Calculated properties

rev-vdW-DF2 run on ThOTe in P4/nmm finished: magnetic moment per atom = 0.00 μB/atom
r2SCAN run on K3CuAg2As2 in C2/m finished: mass density = 4.28 g/cc, formation energy ΔEcp relative to the most competing phases = -2 meV per atom, cohesive energy = 2.67 eV per atom
r2SCAN run on RbTiF5 in P4/m (remark: without LO-TO splitting) finished: ω_max(Γ) = 621 cm^-1
r2SCAN run on perovskite SrVO3 finished: minimum plasma frequency over polarization directions = 3.26 eV, solar-weighted absorptance of a planar surface = 67 %, daylight transmission through a film of thickness 20 nm = 79 %
r2SCAN run on Ti2Al6SiC in R-3m finished: cell volume per atom = 15.2 Å³ per atom
r2SCAN run on IrSn4 in Ccce finished: magnetic moment per atom = 0.00 μB/atom
r2SCAN with spin-orbit coupling run on LuPtPb in F-43m finished: average band spin splitting at the Fermi energy calculated with r2SCAN = 112 meV
r2SCAN+rVV10, from the optical spectrum run on YNiSb2 in P4/nmm finished: intraband plasma frequency = 4.28 eV
linear response in PBEsol run on LuZrRh2 in Fm-3m finished: electron-phonon coupling constant λ = 0.63
PBEsol run on BaAc2BeO5 in I4/mcm (remark: without LO-TO splitting) finished: ω_max(Γ) = 645 cm^-1
r2SCAN run on K3AsO4 in Pnma finished: ΔEf = -1.88 eV per atom [experiment: K3AsO4 (phase not stated): formation enthalpy -1668.8 kJ/mol (298 K)]
r2SCAN, of the electrons alone, at long wavelengths run on Y2(SO4)3 in Pbcn finished: refractive index = 1.548, Δn = 0.012
PBEsol run on Ba2CuRhN2 in Pmmm finished: cell volume per atom = 19.4 Å³ per atom
r2SCAN run on delafossite AgRhO2 finished: mass density = 7.88 g/cc, formation energy ΔEcp relative to the most competing phases = -1 meV per atom
PBEsol run on Ti5Mo9P7 in P-6 finished: magnetic moment per atom = 0.00 μB/atom
r2SCAN+rVV10 run on CaMg5Sb4 in P-3m1 finished: wavenumber of the softest optical phonon = 46 cm^-1, ω_max(Γ) with LO–TO splitting = 268 cm^-1, ν(Ca) for oscillation in unison with its own images = 158 cm^-1
r2SCAN run on Lu2Sn2O7 in Fd-3m finished: computed minimum direct band gap = 3.47 eV
r2SCAN run on LaCo2B2C in I4/mmm, ISPIN = 1 finished: ΔEf = -0.27 eV per atom
r2SCAN+rVV10 run on Mn3SeS2 in I4/mmm finished: magnetic moment per atom = 0.00 μB/atom
r2SCAN run on Na3BaHg2 in P6/mmm finished: mass density = 5.36 g/cc, formation energy ΔEcp relative to the most competing phases = 37 meV per atom, cohesive energy = 1.29 eV per atom, total DOS at the Fermi energy = 0.42 per eV per atom
PBEsol run on BaPtCd2 in Cmcm finished: superconducting coherence length in the clean limit = 3116 nm, λ × mean-squared phonon energy = 39 meV², clean-limit London penetration depth = 59 nm, logarithmically averaged phonon energy ħω_log = 8.4 meV
r2SCAN run on Mg2P2Se6 in R-3 finished: mass density = 3.86 g/cc, formation energy ΔEcp relative to the most competing phases = -97 meV per atom, cohesive energy = 3.27 eV per atom
r2SCAN, of the electrons alone run on YPtSb in F-43m finished: refractive index = 4.232, Δn = 0.000
r2SCAN, of the electrons alone, at long wavelengths run on Na3H(OH)2 in C2 finished: refractive index = 1.559, Δn = 0.015